In16Sn16O55Se (Cmm2) | r2SCAN | net magnetic moment μ: 0.00 μ_B/atom
CaYGaSe4 (Pnma), (100) surface | r²SCAN+rVV10 | ionisation energy: 5.98 eV
Ge₂PbSnTe₄ (R3m) | r²SCAN+rVV10 | volume per atom: 30.1 Å³ per atom
AlCl₄I₃Sn₂ (P3̄) | HSE06+D3 | calculated direct band gap: 2.43 eV | calculated band gap including spin-orbit coupling: 1.99 eV | ρ: 3.75 g/cm^3 | decomposition energy ΔE_d (compound minus competing phases): 103 meV atom⁻¹
ScTaC (F-43m) | r2SCAN | net magnetic moment μ: 0.00 μ_B/atom
GaAlTe2 (P-6m2) | optB86b-vdW | ρ: 4.73 g/cm^3
O₆TiW₂ (P2₁/c), no spin | r2SCAN | formation energy from the elements: -2.46 eV atom⁻¹
Ti25Pd27Sn26 (R3) | r2SCAN (remark: the magnetic order is undecided) | maximum on-site magnetic moment: 0.36 μ_B | spontaneous magnetization: 0.03 T | unsigned degree of spin polarisation at E_F: 35 % | lowest energy among non-FM spin configurations, referenced to FM: 0.0 meV per magnetic atom
CoFe₃ (P4/mmm) | r2SCAN | modulus of elasticity in shear: 101 GPa | elastic modulus (E): 259 GPa
LiZnSnSbO6 (Pnn2) | r²SCAN+rVV10 | average electron effective mass: 0.32 m0
Sc2BAs3O12 (P63/m), (10-11) surface | r2SCAN | surface energy per unit area: 0.81 J m-2
calcite lutetium orthoborate | r2SCAN | K_0: 160 GPa